Computed values

Within PBEsol on r2SCAN+rVV10 geometries, a free-standing (011) slab of polar orthorhombic (Pca21) Hf0.5Zr0.5O2 with 12 cation layers ([001] polar axis, Hf and Zr on alternating atomic planes, coverage per 37 Å² of 1 OH⁻ (positive face) and 1 H⁺ (negative face)) (remark: not checked against measurements; rough, as the bare film leaves this phase) is found to have a reaction energy relative to the bare film per pair of charges added to the surfaces, with uptake of H2O (negative if favorable) of -1.325 eV.
a free-standing HfO2 slab (parent phase: tetragonal P42/nmc, orientation: (110), cation layers: 6) (3.6 × 3.6 × 5.2 Å cell setting, each surface with 1 × (2 N in place of 3 O) per 26 Å² cell) was studied in PBEsol on r2SCAN+rVV10 geometries (remark: not checked against measurements; it may have no barrier to the lower form; the bare film was held to its symmetry; only metastable), where its total energy change from the clean film per replacement of 3 O by 2 N, with NH3 uptake and H2O release (exothermic if negative) equals 4.279 eV.
Within PBEsol on r2SCAN+rVV10 geometries, a free-standing (001) slab of polar orthorhombic (Pca21) ZrO2 with 6 cation layers (polar axis c, in-plane lattice relaxed, with areas as cut, with 1 × (OH⁻ added on the positive face and H⁺ added on the negative face) per 27 Å² cell) (remark: not checked against measurements; rough, as the bare film leaves this phase) is found to have a reaction energy relative to the bare film per pair of charges added to the surfaces, with uptake of H2O (negative if favorable) of 0.832 eV.